formula & system & method & remark & isotropic hyperfine coupling constant of ¹⁷⁷Hf [MHz] & ¹⁷⁷Hf anisotropic hyperfine parameter b (A∥ = a + 2b) [MHz] \\
\hline
m-HfO2 & substitutional calcium on the hafnium site adjacent to substitutional nitrogen on the oxygen site, charge +2, spin 1/2, on the O site with 3 Hf at a mean 2.08 Å, about C1 symmetry, nucleus: Hf with 6 O at 2.01 to 2.24 Å, 3.14 Å from the atom with the most spin & DD-PBE0 on HSE06 geometries & the isotropic part lacks core polarization & 21.4 & 2.56 \\